Computed values

Task: estimate the r2SCAN-D4//ωB97X-D3(BJ) result for gaseous WF5(OEt) (name: ethoxopentafluorotungsten) (remark: not checked against measurements; the ion is at best metastable).
Answer: adiabatic ionization energy 10.56 eV

Task: estimate the r2SCAN ΔSCF on r2SCAN+rVV10 geometries result for a surface Si atom (bonded to Cl, 2 Si and Ge; 2.1 Å below the surface's top heavy atom) of Si0.5Ge0.5(100)(2×1) surface with one chlorine atom bonded to each end of every dimer (remark: one random arrangement of the alloy).
Answer: core-level Si 2p3/2 binding energy (from the vacuum level, calibrated to one measured line) 106.07 eV, core-level Si 2p3/2 binding-energy shift (relative to the substrate's own line) 0.76 eV, initial-state part of the Si 2p3/2 shift (relative to the substrate's own line) 0.51 eV and final-state (screening) part of the Si 2p3/2 shift (relative to the substrate's own line) 0.25 eV

Q: What does PBE0-D3(BJ) give for the gas-phase reaction MgCp2(NCMe) → MgCp2 + MeCN (NCMe: acetonitrile)?
A: The Mg-N distance to the leaving ligand in the reactant is 2.195 Å, the total Wiberg-Mayer bond order to the leaving ligand is 0.16, the relaxed force constant of the bond that breaks is 44 N/m, the Bader charge on the leaving ligand in the reactant is -0.03 e and the electronic dissociation energy to unrelaxed fragments is 62 kJ/mol.

Q: What does r2SCAN+rVV10 give for Ti adatom on free-standing single-layer 1H-MoS2 under 4% biaxial tensile strain, with one S vacancy in the top face and one in the bottom face as close as possible (at the top of the penetration barrier)?
A: The distance from the sheet's mid-plane is 0.35 Å, the Bader charge of Ti is 0.88 e, the Hirshfeld moment of Ti is 0.29 μB, the net spin moment is 0 μB, the shortest Ti-Mo distance is 2.18 Å and the shortest Ti-S distance is 2.56 Å.

Task: estimate the r2SCAN+rVV10 with HSE06 band edges + a hydrogenic model with r2SCAN's band mass result for Au at an interstitial site in alpha-germanium telluride (space group R3m) (remark: a lower state may be missing; spin-orbit coupling matters here, and is left out; less sure for a partly filled d or f shell; this method missed its lab check).
Answer: transition level above valence band (+1/0) 0.72 eV and transition level below conduction band (+1/0) 0.00 eV

Task: estimate the LC-ωPBE-D3(BJ)/SMD//B3LYP-D4 result for the aqueous-phase oxidation of Ge(OH)3-SiH3 (a cluster representing SiGe) at the Ge-Si bond by the HO2⁻ ion (3 additional explicit water molecules, 1 M etchant, stepwise oxidation) (remark: this method missed its lab check; the change with temperature is unreliable; ωB97M-V's barriers for Ge and SiGe are far above those from measured etch rates).
Answer: log10 of the Eyring rate per bond in s⁻¹ (80 °C, 1 mol/L of etchant) -0.8

Task: estimate the r2SCAN on r2SCAN+rVV10 geometries result for a freestanding (111)-oriented ZrO2 thin film 2 cation layers thick, cut from the ferroelectric orthorhombic Pca2_1 phase (polar along c, 4 O removed from each face per 46 Å² cell and 2 F added per O removed, polarity labels refer to the as-cut slab) (remark: not checked against measurements; the film left that phase as it relaxed, and what it became depends on the search; the phase may yet survive in DFT).
Answer: excess energy per surface area (mean of both faces, relative to the crystal and free HF and H2O at 0 K) -1.235 J/m², energy relative to the bulk monoclinic (P21/c) phase and free HF and H2O at 0 K -831.7 meV per cation, energy change from the bare film (per O replaced by 2 F, taking up HF and giving off H2O, negative if favorable) -1.760 eV and vacuum level at the polarization's positive face minus that at its negative face 0.43 eV

Task: estimate the transition-state theory on rev-vdW-DF2//r2SCAN+rVV10 result for the reaction Si-H* + Hf(NMe2)4 → Si-NMe2* + HfH(NMe2)3 (Hf(NMe2)4 = tetrakis(dimethylamido)hafnium) at a full inhibitor layer of butylphosphonic acid (bound by BuPO3H2 + H* → PC4H10O3* + H2; 5.1 per nm²), less one molecule per cell, on silicon (100) surface, 2×1 dimer reconstruction, with one hydrogen atom on each dimer atom (1.18 nm² slab cell, gas phase at 10 Pa) (remark: not checked against measurements; a structure isn't fully relaxed; a surface atom is drawn up, over an unknown barrier; from a constrained structure, not a true saddle; other bonds change too; the final products' energy is unknown; with estimated vibrations).
Answer: log10 of the net rate per site in s⁻¹, ignoring competing reactions (150 °C) -49.2, log10 of the net rate per site in s⁻¹, ignoring competing reactions (250 °C) -40.9 and log10 of the net rate per site in s⁻¹, ignoring competing reactions (350 °C) -35.3

Q: What does r2SCAN+rVV10 give for a C atom (in C4H11NSi; bonded to 2 H and Si) of the adsorbed product of the step O-SiMe2(NMe2)* + H → O-SiMe(NMe2)(CH2)* + H2 (earlier: SiMe2(NMe2)2 binds at O-H and loses NMe2 as HNMe2) on silanol-terminated SiO2 (α-cristobalite, (101) face) with 4.9 single ≡Si–OH sites per nm² (adsorbed at a surface density of 0.61 × 10¹⁴ per cm²) (remark: the product may have lower forms)?
A: The bond length C-H is 1.09 Å, the bond length C-Si is 1.83 Å and the height above the adsorbate-free surface's top heavy atom is 2.7 Å.

Q: What does r2SCAN+rVV10//rev-vdW-DF2 give for MoOI(a) → MoO(a) + I(a) on the Si-terminated (110) face of Mo3Si (remark: the same calculation in rev-vdW-DF2 missed its lab check)?
A: The activation barrier from the adsorbed reactant is 0.69 eV.

Task: estimate the DFT-PBEsol result for Gd-doped polar orthorhombic HfO2 (Pca2₁) with Gd on 6.25% of cation sites and charge-compensating vacancies on 1.56% of O sites ((001) film, +2% epitaxial strain, one Hf30Gd2O63 SQS supercell) (remark: not checked against measurements).
Answer: mean static permittivity (at fixed strain) 25.1, static permittivity normal to the film (at fixed strain) 25.5, mean optical permittivity 5.07, static permittivity along the long axis a (at fixed strain) 21.5, static permittivity along b (at fixed strain) 28.3 and static permittivity along the polar axis c (at fixed strain) 25.5

Task: estimate the HSE06 ΔSCF result for a Si atom (bonded to 1 O at 1.66 Å and 3 Si at 2.36 to 2.42 Å; 4.9 Å from the defect's centre; 0.7 Å into the Si0.75Ge0.25 from the interface) at interstitial H (charge +1; 1.0 Å into the amorphous SiO2 from the interface) in a stack of SiO2 on (001)-oriented Si0.75Ge0.25 strained to match the silicon lattice (remark: atoms' shifts narrowly missed their lab check; one small model of the interface; the alloy is an ordered stand-in; the frozen core made Si's shifts 12% too large in test molecules).
Answer: core-level Si 2p binding-energy shift (relative to the mean line inside the Si0.75Ge0.25 without the defect) 1.32 eV

Task: estimate the B3LYP-D4/C-PCM result for the hydrolytic cleavage of the Si-Si bond of SiH(OH)2-SiH3 in liquid water (cluster model for Si) (neat H₂O, direct path not via an adduct, 3 added explicit H₂O) (remark: this method missed its lab check).
Answer: Gibbs energy rise at 25 °C (between the two points that set ωB97M-V's barrier) 102.8 kJ/mol

Q: What does HSE06+rVV10 on r2SCAN+rVV10 geometries give for an isolated Ag atom on suspended defect-free single-layer h-BN, strained 2% biaxially in tension (adsorbed state, 72-atom supercell of the sheet)?
A: The highest filled level relative to the vacuum (on the atom's side) is -4.55 eV and the lowest empty level relative to the vacuum (on the atom's side) is -2.99 eV.

Task: estimate the r2SCAN ΔSCF result for Ga-site Ge in β-gallium oxide (space group C2/m) (charge +1, on the Ga site with 4 O at 1.84 to 1.87 Å, atom: O with 1 Ge at 1.78 Å and 3 Ga at 2.06 to 2.18 Å, 1.8 Å from the defect) (remark: such values missed their lab check).
Answer: core-level O 1s binding-energy shift (relative to the same site in the perfect crystal) 0.84 eV, core-level O 1s binding-energy shift (relative to the mean over O's sites in the perfect crystal) 0.94 eV, initial-state part of the O 1s shift (relative to the same site in the perfect crystal) 0.82 eV and final-state (screening) part of the O 1s shift (relative to the same site in the perfect crystal) 0.02 eV

Q: What does rev-vdW-DF2 give for a Cp overlayer on the (10-15) face of ruthenium (slab cell with a surface area of 1.69 nm²) (remark: a forced packing, past saturation)?
A: The work function (4.7 per nm²) is 4.30 eV and the mean Bader charge per adsorbate (4.7 per nm²) is -0.45 e.

Task: estimate the DFT (r2SCAN) result for an Mo atom dissolved interstitially in amorphous SiBCN with 8% H content (q = +1, mean over supercells) (remark: not checked against measurements; the glass is a bond-switching model; an electronic state is unsure; the guest binds to a flaw of the glass in some cells; may be too low, as a lower state was found; a lower path may be missing).
Answer: barrier to migrate 10 Å from its lowest site 3.98 eV

Q: What does B2GP-PLYP-D3(BJ)//ωB97X-D3(BJ) give for the gas-phase dissociation Hf(vinyl)Cl3 → HfCl3 + C2H3 (remark: not checked against measurements)?
A: The bond dissociation energy at 0 K is 3.80 eV.

Task: estimate the ωB97M-V//ωB97X-D3(BJ) result for gas-phase cleavage of the parent ion BBr2I⁺ into the fragment ion BBr2⁺ and atomic I (remark: not checked against measurements).
Answer: dissociation energy at 0 K 0.74 eV

Task: estimate the scalar-relativistic MP2 result for the isolated neutral Ru–Bi diatomic system (lowest electronic state found, head-on collision, vs. center-of-mass energy) (remark: not checked against measurements; lacks spin-orbit coupling, which matters here).
Answer: distance of closest approach (at 1 eV) 1.958 Å, distance of closest approach (at 3 eV) 1.887 Å, distance of closest approach (at 10 eV) 1.733 Å and distance of closest approach (at 30 eV) 1.532 Å

Q: What does ωB97M-V without VV10//ωB97X-D3(BJ) give for gaseous SnCl2(NH2) (name: amidodichlorotin) (remark: not checked against measurements)?
A: The mean static electronic polarizability is 12.3 Å³.

Q: What does DFT (r2SCAN) give for fcc Au Σ3 (11-1)/(-1-15) [1-10] asymmetric tilt grain boundary (remark: a lower structure may exist)?
A: The radius of the largest interstitial hole, to the nearest nucleus is 2.21 Å.

Q: What does r2SCAN+rVV10 give for the reaction Hf(NEtMe)4 → HfC12H32N4(H)* (in which the surface's O-H bond parts, with what it took from the surface in brackets; Hf(NEtMe)4 = tetrakis(ethylmethylamido)hafnium) at a full inhibitor layer of (dimethylamino)trimethylsilane (bound by SiMe3(NMe2) + H* → SiC3H9* + C2H7N; 2.5 per nm²) on amorphous HfO2 with 6.7×10¹⁴ OH/cm² (in-plane cell area 1.19 nm²) (remark: an unconfirmed saddle; one patch of a glass that a learned potential made)?
A: The reacting N-H distance at the transition state is 1.34 Å, the reacting O-H distance at the transition state is 1.20 Å and the reacting Hf-O distance at the transition state is 4.48 Å.

Q: What does rev-vdW-DF2//r2SCAN+rVV10 give for the reaction [C2H5O]* + HfCl4 → Cl* + [C2H5O]HfCl3 at a full inhibitor layer of ethanol (bound by EtOH → C2H5O* + H*; 5.1 per nm²) on clean C54-TiSi2(001) (in-plane cell area 1.57 nm²) (remark: not checked against measurements; the slab has a lower form)?
A: The transition-state energy (relative to the separated reactants) is 0.54 eV, the activation barrier (from the adsorbed state) is 0.85 eV, the reaction energy (from the separated reactants to the adsorbed products) is 0.51 eV and the reaction energy (from the separated reactants to the separated products) is 0.16 eV.